According to r²SCAN, GaLiMoRu (F-43m) (at 600 K) has a median mean free path of heat carriers of 26 nm, a v_median of heat-carrying phonons of 2.9 km/s and a median τph (heat carriers) of 7.9 ps. According to r2SCAN with spin–orbit coupling, p-type carriers in O2PbPd (Imma) (remark: The undoped crystal's own electrons and holes change the coefficient by 10 μV/K or more up to 10¹⁹ per cm³ at 300 K, up to 10²⁰ at 600 K and up to 10²⁰ at 900 K, and the second set's often at heavier doping and lower temperature too. Those values hang on the overlap, and on giving electrons and holes the same relaxation time. r2SCAN can close a real gap. HSE06 gives these bands a gap of 0.94 eV) has a thermopower at 900 K for a doping level of 1e+18 cm⁻³ of 11 μV/K, a thermopower at 900 K for a doping level of 1e+19 cm⁻³ of 21 μV/K and a thermopower at 900 K for a doping level of 1e+20 cm⁻³ of 86 μV/K. At the r²SCAN level, MgPd2Sb2Zr (I-42d) (at 600 K) shows a 3rd-order/2nd-order force ratio in percent for thermal displacements with classical statistics of 23, a 4ph percentage of the scattering rate of heat-carrying modes of 8 and a wave-like tunneling share of κL in percent of 6. According to r2SCAN+rVV10, minyulite (KAl2(PO4)2F·4H2O) has a vibrational free energy at 50 K of 160 meV/atom, a vibrational free energy at 100 K of 159 meV/atom, a vibrational free energy at 200 K of 154 meV/atom, a vibrational free energy at 298 K of 144 meV/atom, a vibrational free energy at 600 K of 87 meV/atom and a vibrational free energy at 1000 K of -33 meV/atom. According to r²SCAN, orthorhombic CaGeO3 perovskite has a frequency of the highest polar LO mode of 763 cm⁻¹. According to r2SCAN with spin–orbit coupling, p-type carriers in O2Si (C222_1) has a thermopower at 300 K for a doping level of 1e+18 cm⁻³ of 698 μV/K, a thermopower at 300 K for a doping level of 1e+19 cm⁻³ of 500 μV/K, a thermopower at 300 K for a doping level of 1e+20 cm⁻³ of 301 μV/K and a thermopower at 300 K for a doping level of 1e+21 cm⁻³ of 112 μV/K. At the r²SCAN level, BaZn(CN2)2 (Pbca) shows an rms vibrational amplitude of barium along a single axis at T = 298 K of 0.104 Å, an rms vibrational amplitude of zinc along a single axis at T = 298 K of 0.109 Å, an rms vibrational amplitude of carbon along a single axis at T = 298 K of 0.104 Å and an rms vibrational amplitude of nitrogen along a single axis at T = 298 K of 0.120 Å. At the r2SCAN+U level, NiAsO4 (I41md) shows a formation energy relative to the convex hull of 104 meV/atom and a crystallographic density Dx of 5.85 g/cc. At the r²SCAN level, Mg3Nb6O11 (P-3m1) shows a frequency-pressure slope of the highest phonon mode of 4.3 cm-1/GPa, a Gruneisen parameter of the highest phonon mode of 1.21, a lowest Grüneisen parameter among modes from 50 cm-1 upward of -0.67 and a K of 197 GPa. According to r²SCAN, Bi2BrO4Pr (P4/mmm) has a dimensionless Fröhlich coupling strength for electrons of 1.53, an Eb (electron polaron) of 64 meV, an electron effective mass including polaronic renormalisation of 0.37 m0, a Fröhlich electron-phonon coupling parameter for holes of 3.13, a binding energy E_pol of a hole polaron of 136 meV and a mean polar LO phonon energy of 42 meV. At the r²SCAN level, AgBi2O6Rh (R3) shows a vibrational free energy at 50 K of 51 meV/atom, a vibrational free energy at 100 K of 48 meV/atom, a vibrational free energy at 200 K of 34 meV/atom, a vibrational free energy at 298 K of 11 meV/atom, a vibrational free energy at 600 K of -98 meV/atom and a vibrational free energy at 1000 K of -300 meV/atom. At the r²SCAN level, Mn5Si3-type Zr5Si3 (P63/mcm) shows a Tc assuming an effective Coulomb repulsion μ* of 0.10 of 0.00 K and a Tc assuming an effective Coulomb repulsion μ* of 0.16 of 0.00 K. At the r²SCAN level, Ga5P3SSe2 (Pmm2) (at 600 K) shows a median phonon group velocity (heat-carrying modes, minimum-κ direction) of 1.7 km/s and a median relaxation time τ of the heat carriers in the most thermally resistive direction of 31 ps. According to r2SCAN+rVV10, orthorhombic InLiSe2 (at 300 K) has an a-axis lattice thermal conductivity of a single 100 nm grain of 2.5 W/mK, a b-axis lattice thermal conductivity of a single 100 nm grain of 2.4 W/mK and an intragrain lattice thermal conductivity along c for a grain size of 100 nm of 3.0 W/mK. According to r²SCAN, BRh2 (Pnma) has a (1/ρ)(dρ/dT) at 300 K of 0.37 % per K, an electrical resistivity at 77 K of 10 μΩ cm, a ρ_wire (8 nm, 300 K, best of three axes) of 69 μΩ cm, a current-weighted average electron MFP ⟨ℓ⟩ at 300 K of 2.3 nm, a Drude momentum relaxation time at 300 K of 7.1 fs and an electronic thermal conductivity κe at 300 K estimated using the Wiedemann-Franz law of 12 W/mK. According to r²SCAN, GeMgN2 (I-42d) (at 600 K) has a 3rd-order/2nd-order force ratio in percent for thermal displacements with classical statistics of 20, a 4ph percentage of the scattering rate of heat-carrying modes of 4 and a wave-like tunneling share of κL in percent of 1.